HSE06@PBE predicts that a 2D sheet of Sb2AsPO8 (remark: doubtful) has an IP of 7.39 eV.
PBEsol gives a substitutional antimony impurity at the germanium site (site 2 of 6) in Ge3Si2 (space group P1, triclinic) (1 out of 18) (remark: doubtful) a ΔE_sub of 0.87 eV.
PBEsol predicts that a (100)-oriented surface of umangite (Cu3Se2) (12.5 Å slab) has a surface energy per unit area of 1.15 J m-2.
PBE gives InGaSe2 (space group P2/m, monoclinic) an E_f of -0.40 eV per atom.
LDA gives a neutral Cu interstitial in Si4CGe3 (space group Cm) (32-atom cell, from the pure elements) (remark: doubtful: it relaxed to a cell whose proportions differ from the given one's by over 8%) a formation enthalpy of 0.26 eV.
HSE06@PBE predicts that the CsNa2BO3 (100) surface (space group Pmmn, orthorhombic) (5.9 Å slab) has an electron affinity (EA) of 0.93 eV.
As measured, Si (Fd-3m) has a = 5.43 Å (298 K). PBE predicts that diamond cubic Si (space group Fd-3m) has a unit-cell edge length a of 5.471 angstrom.
PBEsol gives the WN (11-20) surface (space group P63mc, hexagonal) (7.2 Å slab) an average DOS within approximately ±0.2 eV of the Fermi level of 0.429 states/eV per atom.
PBE predicts that a slab model of the (100) surface of NbV (thickness ~8 Å, Ta replacing the outermost V atoms) (remark: doubtful) has a WF of 3.93 eV.
r²SCAN+rVV10 predicts that the neutral phosphorus vacancy (site 2 of 2) in hexagonal Fe2P (27 atoms per supercell) has an average DOS within approximately ±0.4 eV of the Fermi level of 0.656 states/eV per atom, a spin polarisation near the Fermi level of -49.98 %, a total magnetization of the cell of 33.18 μB and a highest spin moment of any atom of 2.559 μB.
Measurements on bulk GaAs (F-43m) find a band gap of 1.42 eV (300 K, bulk). HSE06@PBE gives the (110) surface of zinc-blende GaAs (space group F-43m) (22.0 Å film) a calculated minimum vertical band gap of 1.398 eV.
PBE gives HfZrTi2O8 (space group P2, monoclinic) (remark: doubtful: it includes the strain energy of another functional's geometry) a ZrTiO4–HfTiO4 mixing energy (P2/c endmembers as reference) of -0.016 meV atom⁻¹.
PBE+D3(BJ) gives Sb substituting for Pt in PtTe (space group R-3m) (1 in 14) a unit-cell edge length a of 4.002 angstrom, a cell length c of 19.54 angstrom, a doped-site bond distance d_avg, averaged over the 6 nearest neighbours of 2.841 angstrom and a relative change in volume per atom of 1.141 %.
r2SCAN gives MnCoB (space group Fmmm) a magnetic moment of 0.98 μB per atom.
PBEsol gives the neutral indium vacancy (next to 3 As and 1 P) in CuPt-ordered In2PAs (vs. pure elements, 28 atoms/cell) a formation enthalpy of 3.38 eV.
PET-OMAD-S (machine-learned potential) predicts that the (100) surface of GaAlN2 (space group Pmn21) (7.9 Å film) has a surface energy per unit area of 2.09 J m-2.
PBE+D3(BJ) predicts that a substitutional chromium impurity at the tungsten site in TaWS4 (space group P-6m2, hexagonal) (1 out of 4) (remark: doubtful) has an average DOS within approximately ±0.4 eV of the Fermi level of 0.336 states/eV per atom.
PBE+D3 predicts that the SiCO4 (110) surface (space group C2221, orthorhombic) (9.0 Å slab) (remark: doubtful: it includes the strain energy of another functional's geometry) has a surface energy per unit area of -0.01 J m-2.
PBE+D3(BJ) gives a 2D sheet of In3AlGa2S3Se3 (space group Cm, monoclinic) (layer count 3) a cleaving energy of 0.33 J m-2.
PBEsol predicts that a slab model of the (001) surface of Cu3Al2 (~10 Å thick ({103} of the parent tetragonal lattice), outermost Al replaced by Co) has a magnetic moment of 0.23 μB per atom.
r2SCAN predicts that the PaPt3 (0001) surface (space group P63/mmc, hexagonal) (10.1 Å slab) has a surface energy per unit area of 1.44 J m-2.
PBE+D3(BJ) predicts that a 2D sheet of t-BaSnF4 (layer count 2) has an electron affinity (EA) of 2.16 eV.
PBE gives the (001) surface of GeO2 (space group P43212) (9.1 Å film) a surface energy per unit area of 1.41 J m-2.
LAK gives a substitutional tellurium impurity at the iodine site in Ca3PI3 (space group I4132, cubic) (1 out of 12) a total magnetization of the cell of 1 μB and a highest spin moment of any atom of 0.277 μB.